{"compound": "Ge(110), with one H on each top Ge atom", "system": "etch step (*Ge)(*GeH)2GeH + HF(g) + H2O(g) → (*GeH)2GeHF + *GeH + H2O(g) (HF breaking the Ge-Ge back bond, with H2O as the proton's relay), 1.36 nm² cell", "method": "r2SCAN+rVV10", "length of the new Ge-F bond in the product [Å]": 1.77, "length of the new Ge-H bond in the product [Å]": 1.54}